Simulation summary

Q: What does HSE06 (partly with r²SCAN force constants) + T-matrix and Boltzmann transport give for substitutional tantalum in diamond cubic Si (Fd-3m) (defect conc. 1E20/cm3, q = -1, 2 unpaired e⁻, excl. free-carrier scattering) (remark: the same calculation in r2SCAN missed its lab check on dopants that give free carriers; leaves out scattering by the defect's spin or reorientation; from a small supercell, whose images affect the defect strongly)?
A: The lattice thermal conductivity at 200 K is 71.7 W/(m K), the lattice thermal conductivity at 400 K is 45.8 W/(m K) and the lattice thermal conductivity at 600 K is 34.6 W/(m K).

Q: What does r²SCAN+rVV10 give for initially bare NiSi(010), in the setting Pnma, whose b is the shortest axis, after adsorbing 14.2 Cl per nm² (1.13 nm² cell) (remark: a rebuilt layer, which a real surface needn't reach; the starting surface has a lower form)?
A: The mean Bader charge before the modification (surface Ni bonded to 1 Cl of the added atoms) is -0.44 e, the mean Bader charge after the modification (surface Ni bonded to 1 Cl of the added atoms) is -0.22 e, the mean length of the intact back bonds to Si before the modification (surface Ni bonded to 1 Cl of the added atoms) is 2.309 Å and the mean length of the intact back bonds to Si after the modification (surface Ni bonded to 1 Cl of the added atoms) is 2.310 Å.

Q: What does r²SCAN+rVV10 give for the reaction [C6H17NSi2]H* + Hf(NMe2)4 → [C6H17NSi2]Hf(NMe2)3* + HNMe2 (Hf(NMe2)4 = tetrakis(dimethylamido)hafnium) at a full inhibitor layer of hexamethyldisilazane (bound by SiMe3(NHSiMe3) → Si2C6H18N* + ½ H2; 2.0 per nm²) on bare (110) face of tungsten (supercell area of 1.48 nm²) (remark: not checked against measurements)?
A: The transition-state energy (relative to the separated reactants) is 0.13 eV, the activation barrier (from the adsorbed state) is 0.79 eV, the reaction energy (from the separated reactants to the adsorbed products) is -0.75 eV and the reaction energy (from the separated reactants to the separated products) is -0.51 eV.

Task: estimate the r²SCAN result for the Al adatom on Au-terminated fluorite AuAl2(100) (bulk-terminated, minimum-surface-energy termination) (remark: not checked against measurements; its lowest form is 2 × Al vacancy plus 3 × Al adatom; this ideal face wouldn't be stable in equilibrium).
Answer: effective formation energy (against the bulk, stoichiometric crystal at 300 °C) -1.17 eV

Q: What does RPBE//rev-vdW-DF2 give for CH3CHOH on EtCp-precovered Ru(0001) (1.9 EtCp/nm²) (A = 1.59 nm²) (remark: the same calculation in rev-vdW-DF2 missed its lab check on clean surfaces)?
A: The formation energy (against CH4(g), H2O(g) and H2(g)) is 2.70 eV.

Task: estimate the HSE06 on r²SCAN geometries result for an In atom (neighbours O at 2.04, 2.12, 2.22, 2.28 and 2.48 Å; nearest metal Ga at 2.99 Å; 2.04 Å from the defect) with the most spin in its sphere at an O vacancy (charge +1; the missing O was bonded to 2 In and 2 Zn; nearest metals Zn at 1.8 Å, In at 2.0 Å, Zn at 2.1 Å, In at 2.4 Å and Ga at 3.4 Å) in a-InGaZnO4 model prepared by cooling at 270 K/ps (remark: not checked against measurements; a learned potential made the glass; it may ionize in a larger cell; this method's Ga and In couplings were 30 to 70% too small in two measured radicals; the isotropic part lacks core polarization; this form is never the stable one in HSE06).
Answer: isotropic ¹¹⁵In hyperfine coupling 2551 MHz, principal ¹¹⁵In hyperfine value (smallest in size) 2495 MHz, principal ¹¹⁵In hyperfine value (middle in size) 2500 MHz and principal ¹¹⁵In hyperfine value (largest in size) 2658 MHz

Task: estimate the ωB97M-V//ωB97X-D3(BJ) result for the gas-phase dissociative electron attachment e⁻ + SiBr(NMe2)3 → Si(NMe2)3⁻ + Br (remark: not checked against measurements).
Answer: thermochemical threshold energy at 0 K 3.29 eV

Task: estimate the r²SCAN+rVV10 result for GaN in the layered hexagonal phase, with the layers constrained to be flat (on a wurtzite-phase (0001) template at -1% epitaxial strain).
Answer: effective coordination number of Ga 3.0, mean bond length of Ga 1.816 Å, effective coordination number of N 3.0 and mean bond length of N 1.816 Å

Q: What does ωB97M-V//ωB97X-D3(BJ) give for the gas-phase DEA pathway of Cr(CO)3 with Cr(CO)2⁻ as the ionic fragment and CO as the neutral fragment (remark: not checked against measurements; a ground state's spin is unsure; spin-contaminated)?
A: The thermochemical threshold energy at 0 K is 0.34 eV.

Q: What does ωB97M-V//r²SCAN+rVV10 give for the etch reaction ScF3(s) + HCOOH(g) → ScF2(HCOO)(g) + HF(g) of solid ScF3 (Pm-3m) (remark: only r2SCAN+rVV10 has a lab check's verdict)?
A: The overall reaction energy per atom removed is 3.41 eV.

Task: estimate the transition-state theory on r²SCAN+rVV10 result for the reaction Hf(NMe2)4 → HfC8H24N4(H)* (in which the surface's O-H bond parts, with what it took from the surface in brackets; Hf(NMe2)4 = tetrakis(dimethylamido)hafnium) at a full inhibitor layer of (diethylamino)trimethylsilane (bound by SiMe3(NEt2) + H* → SiC3H9* + C4H11N; 2.5 per nm²) on non-crystalline HfO2 with 6.7 surface OH groups per square nanometer (10 Pa gas pressure, 1.19 nm² cell) (remark: not checked against measurements; a product has no bond to the surface, and might desorb; one patch of a glass that a learned potential made; the product can fall back, so it assumes a further step that takes 1 s; with estimated vibrations).
Answer: log10 of the net rate per site in s⁻¹, ignoring competing reactions (150 °C) -13.7, log10 of the net rate per site in s⁻¹, ignoring competing reactions (250 °C) -15.1 and log10 of the net rate per site in s⁻¹, ignoring competing reactions (350 °C) -16.0

Task: estimate the LAK + Landauer transport result for S solute at the Σ19(116)[1-10] symmetric tilt GB in bcc Mo (interstitial, 3.27 solute atoms/nm²) (remark: the same calculation in r2SCAN missed its lab check on pure metals' clean boundaries; the solute changed the boundary's structure; may not be converged).
Answer: specific resistance added to the clean boundary's 0.329 fΩ m², specific resistance 1.23 fΩ m², mean electron reflection probability 59.4 % and Landauer conductance per area 0.4847 ×10¹⁵ S/m²

Task: estimate the ωB97M-V//r²SCAN+rVV10 with a CCSD(T) cluster correction result for the etch step (*N)SiF3 + *Si-F → *N-*Si + SiF4(g), where the two that stay were already bonded before the step (SiF4 leaving, with a neighbour's F; once the site has reacted with 2 HF) on (0001)-oriented β-Si3N4 with a mixed surface termination of F (6.0 per nm²) and NH (6.0 per nm²) (cell area 1.50 nm²) (remark: not checked against measurements; the product is barely a minimum).
Answer: reaction energy (to the adsorbed products, before desorption) 2.74 eV

Task: estimate the BEEF-vdW on rev-vdW-DF2 geometries result for an ordered monolayer of the aminosilane C8H21NSi (O-H* + R-SiMe2(NMe2) → O-SiMe2R* + HNMe2, R = butyl) on hydroxylated α-quartz SiO2(0001) (9.7 geminal silanols/nm²) (2-molecule cell, 2.44 molecules/nm²) (remark: not checked against measurements).
Answer: reaction energy per molecule (from the uncoated surface and the gas, negative if favourable) -0.79 eV

Q: What does rev-vdW-DF2 give for CHOH* on Si-terminated IrSi(011) (setting with b < a < c) (remark: this method missed its lab check)?
A: The formation energy (against CH4(g), H2O(g) and H2(g)) is 1.33 eV.

Q: What does harmonic transition-state theory on rev-vdW-DF2 give for the reaction TaBr3* → TaBr2* + Br* on Si-terminated TaSi2(10-12) (remark: this method missed its lab check on barriers; the surface itself rearranges)?
A: The log10 of the forward rate constant in s⁻¹ (200 °C) is 9.8, the log10 of the forward rate constant in s⁻¹ (300 °C) is 10.3 and the log10 of the forward rate constant in s⁻¹ (400 °C) is 10.6.